DFT results

monolayer MoS2, with one top S in 16 missing, etch step NF3(g) → F (on 2 Mo) + NF2 (near the surface, with no covalent bond to it) (NF3 breaking its N-F bond), 1.40 nm² cell
functional: r2SCAN+rVV10
remark: its k-points omit Γ, so the gap may be too wide; the path was followed in a higher electronic state
computed band gap of the thin slab with adsorbed products, including surface states: 0.82 eV

bare Pt(111), C atom (in C9H9O3Ru; bonded to 2 H and C, and to Pt of the surface) of the adsorbed product of the step Ru(dmbd)(CO)3 → C9H9O3Ru* + H* (Ru(dmbd)(CO)3 dissociates at a C-H bond of one of the diene's methyls; dmbd = 2,3-dimethylbutadiene), coverage 0.94 per nm²
functional: r2SCAN ΔSCF on r2SCAN+rVV10 geometries
remark: its lab check passed, but had no case like this; the program warned about the relaxation's electronic state; the product may have lower forms
C 1s core-level binding energy (CLBE, Fermi-level reference, aligned to one measured peak): 283.61 eV

bare W(110) versus amorphous Si3N4 with 4.3 NH2 and 4.3 NH per nm², initial uptake of tetrakis(dimethylamido)hafnium after the inhibitor bis(dimethylamino)dimethylsilane (100 Pa; a layer with a one-molecule gap in each cell wherever it stays), precursor at 10 Pa
functional: transition-state theory on r2SCAN+rVV10 (no better than guessing on published processes)
remark: this method missed its lab check on sticking probabilities; first steps on ideal surfaces, not a film's selectivity; one patch of a glass that a learned potential made; the slab has a lower form; this approach missed its lab check on selectivity; uptake on W(110) may be too high
log10 uptake rate on W(110) minus log10 uptake rate on Si3N4 at 150 °C: 0.8
log10 uptake rate on W(110) minus log10 uptake rate on Si3N4 at 250 °C: 2.3
log10 uptake rate on W(110) minus log10 uptake rate on Si3N4 at 350 °C: 3.5

reaction dmbd* + O* → CH3C(CH2)C(CH2)CH2* + OH* on Ru(10-15), dmbd: 2,3-dimethylbutadiene
functional: r2SCAN+rVV10//rev-vdW-DF2
remark: not checked against measurements
reaction energy for separately adsorbed reactants and products: 0.13 eV